Simulation summary

Compound & Symmetry & System & Theory & Strong-absorption onset (α = 10 μm⁻¹) [eV] & Optical reflectance for 589 nm light [%] & Refractive index at 589 nm & k (589 nm) & Refractive index at 193 nm & k (193 nm) \\
\hline
Ba$_{2}$LaAcO$_{4}$Cl$_{2}$ & Amm2 & - & PBEsol & 4.614 & 12.80 & 2.114 & 0.000 & 2.557 & 0.938 \\
Mg$_{2}$PbZnTe$_{4}$ & Pm & +1% [100] uniaxial strain & r2SCAN & 2.247 & 30.71 & 3.458 & 0.297 & 1.513 & 2.156 \\
FInO3Se & P-1, No. 2 & at the lattice parameters of ScSeO3F & PBEsol & 4.165 & 11.11 & 2.000 & 0.000 & 1.873 & 0.945 \\
CaLaBiZrO$_{6}$ & R3 & lattice parameters set to SrLaBiZrO$_{6}$ values & HSE06 & 5.284 & 11.45 & 2.023 & 0.000 & 2.716 & 0.605 \\
silicon(IV) selenide (SiSe$_{2}$) & Ibam & under an applied pressure of 2 GPa & LAK & 3.620 & 18.62 & 2.518 & 0.000 & 2.996 & 1.583 \\
Li6PO5I & F-43m & - & BEEF-vdW & 6.157 & 8.581 & 1.829 & 0.000 & 2.620 & 0.332 \\
Li7TaO6 & R3 & - & PBEsol & 4.730 & 11.27 & 2.010 & 0.000 & 1.610 & 0.884 \\
Ba$_{2}$Li$_{2}$STeF$_{2}$ & P4mm & - & HSE06 & 4.631 & 12.71 & 2.108 & 0.000 & 2.183 & 1.560 \\